## Li4I2BrCl [I-4]
r2SCAN+rVV10 results
formation energy per atom: -1.63 eV/atom

## AgIrF6 [P42/mcm]
DFT-PBE results
V/N: 15.2 A^3/atom